Formula  Space group  System  Theory  Remark  Result  observed
HgZn4S5  I-4  -  PET-OMat-S+D3(BJ) (machine-learned potential)  -  volume 20.6 Å³/atom  -
Li3UO4  P2/c  -  r²SCAN  doubtful: it includes the strain energy of another functional's geometry  energy relative to the I4/mmm order 60.52 meV/atom  -
TiW<sub>2</sub>Mo<sub>4</sub>Al  R-3m  R-3m configuration, 50% heteroatomic pairs  EAM (force field)  -  elastic Debye temperature 392.8 K  -
Mn<sub>3</sub>Sn  Fm-3m  -  GGA-PBEsol  not the ground state  net moment 1.72 μB/atom  -
La<sub>3</sub>Ag<sub>3</sub>Sb<sub>4</sub>  I-43d  -  GW (G₀W₀@HSE06)  -  calculated smallest direct gap 1.036 eV  -
BeHgZn2Se4  R3m  on the lattice of BeHgZn2S4  HSE  -  calculated band gap 1.86 eV  -
Cs<sub>3</sub>Rb<sub>3</sub>Bi<sub>2</sub>  P3m1  under biaxial strain of -0.8% in the (0001) plane  HSE  -  strain normal to the (0001) plane 0.310 %  -
ZnTe  P6422  at 8 GPa  GLLB-SC  -  hole mass (harmonic mean over directions) 0.295 m_e  ZnTe (phase not stated) at ambient pressure: hole mass 0.6 m_e (directional geometric average mass)
CeRu2CP  Cmcm, No. 63  +2.25% isotropic strain within the (001) plane  MS-B86bl  doubtful: the average over energy may be far from the value at the Fermi level itself, and can even change the other way  density of states within about 0.2 eV of the Fermi level 1.091 states/eV per atom  -
YNi  P6<sub>3</sub>/mmc  -  GGA-PBEsol  doubtful  mean Fermi velocity 4.265 10⁵ m/s  -
Zn<sub>2</sub>InSb<sub>2</sub>  P-3m1  -  MACE-MPA-0 (machine-learned potential)  -  elastic constant C44 3.52 GPa; Poisson's ratio (Hill average) 0.400; longitudinal speed of sound in a polycrystal 2.884 km/s; transverse speed of sound in a polycrystal 1.176 km/s; elastic Debye temperature 133.6 K  -
pyrochlore Y<sub>2</sub>Zr<sub>2</sub>O<sub>7</sub>  -  +3.6% [001] uniaxial strain, lateral dimensions fixed  HSE  -  calculated band gap 4.48 eV  -